DFT results

ZnPbHg6Te8 (space group Pm) by PET-OMAD-S (machine-learned potential) (remark: without LO-TO splitting) -> ω_max(Γ) 162 cm⁻¹
RhLiCs2F6 (space group Fm-3m, no. 225) by PET-MAD-S 1.6 (machine-learned potential) (remark: without LO-TO splitting) -> ω_max(Γ) 480 cm⁻¹
NbLuSr2O6 (space group C2/m, no. 12) by DFT (PBEsol) (remark: without LO-TO splitting) -> ω_max(Γ) 789 cm⁻¹
Cu2NbMg (space group Fm-3m, no. 225) by HSE06 hybrid DFT (remark: without LO-TO splitting) -> ω_max(Γ) 295 cm⁻¹